monoclinic La2Pd2Au3(001) slab [C2/m, No. 12], 6.7-Å-thick slab / HSE06 (remark: doubtful) / density of states within about 0.2 eV of the Fermi level 0.695 states/eV per atom
tetragonal Mg2Ir5ZnB2 [P4/mbm, No. 127], neutral Ir-on-Zn antisite defect, 40-atom simulation cell / r²SCAN+SOC / density of states within about 0.4 eV of the Fermi level 0.399 states/eV per atom
rhombohedral Ti3W3Al2 [R32, No. 155] / r²SCAN+SOC (remark: doubtful: it includes the strain energy of another functional's geometry) / energy of formation -0.16 eV per atom
spinel GeCu2O4, Si on the Ge site, 1 out of 4 / PBE0 / calculated widest gap near the Fermi level 3.992 eV / calculated gap between filled and empty levels 3.992 eV / net spin moment of the cell 0.000 μB / largest spin moment on one atom 0.764 μB
tetragonal Ba4Bi2O(100) slab [I4mm, No. 107], 13.0-Å-thick slab / SevenNet-0 (machine-learned potential) / surface energy 0.33 J/m²
InGaAl2N4 [Amm2], O substituting for N (next to 2 Al and 2 Ga), 1 in 32 / HSE06 / substitution energy -0.82 eV
tetragonal HfZrTi2N4(110) slab [P4mm, No. 99], 6.6-Å-thick slab / r²SCAN / mean distance to the nearest neighbour 2.103 Å / distance between the film's outermost nuclei 4.689 Å / shortest distance between two atoms 1.977 Å
trigonal PdSeS [P3m1, No. 156], two-dimensional (2D) nanosheet, thickness of 5 layers / rev-vdW-DF2 / density of states within about 0.2 eV of the Fermi level 0.376 states/eV per atom
orthorhombic Hf2WIrO8 [Cmm2, No. 35], neutral Hf vacancy defect (site 1 of 2), 24-atom cell, μ_i = μ_i(pure element) / optPBE-vdW (remark: doubtful: it includes the strain energy of another functional's geometry) / defect formation energy 9.00 eV
FeW3B4 [Pc] / r²SCAN / calculated band gap 0.00 eV
orthorhombic K2RbTlCd2Si2S8 [P222, No. 16] / SevenNet-l3i5+D3(BJ) (machine-learned potential) (remark: doubtful: the cell and its end members may not have kept one structure) / energy of mixing from KTlCdSiS4 and KRbCdSiS4 in the I222 structure 0.405 meV/atom
Ti3ZnAl [Cmcm], (110) surface, 7.6 Å film / HSE12 / density of states within about 0.2 eV of the Fermi level 0.573 states/eV per atom
Y6Ga2O [Fm-3m] / MS1 / energy of formation -0.87 eV per atom
Ga6N3P2As [C222], S substituting for P, 1 in 4 / MACE-MPA-0 (machine-learned potential) / substitution energy -0.48 eV
rhombohedral BaMgAuZn [R3m, No. 160], neutral Mg-on-Au antisite defect, 32-atom cell, μ_i = μ_i(pure element) / HSE06 (remark: doubtful: it includes the strain energy of another functional's geometry) / defect formation energy 1.73 eV
hexagonal Y2NiAs2(11-20) slab [P63/mmc, No. 194], 8.1-Å-thick slab / r²SCAN / electron affinity 3.53 eV